Within optB88-vdW, Ti5S7Se3 (space group P3m1) (remark: doubtful: it includes the strain energy of another functional's geometry) is found to have a heat of formation of -1.6 eV atom⁻¹.
Ge3N2P2 (space group P21/m) was studied in PET-OMat-S (machine-learned potential), where its heat of formation equals 0.2 eV atom⁻¹.
NbTa3Li2Ag2O12 (space group R3) was studied in GGA-PBE (remark: doubtful: it includes the strain energy of another functional's geometry), where its heat of formation equals -2.3 eV atom⁻¹.
TiCrCN (space group R3m) (keeping the VTiCN lattice) was studied in AM05, where its density of electronic states g(E) within roughly 0.2 eV on either side of the Fermi level equals 0.812 states/eV per atom, its mean Fermi velocity ⟨vF⟩ equals 2.044 10⁵ m/s, its spin polarization around the Fermi energy equals 43.34 % and its maximum local spin moment equals 1.385 μB.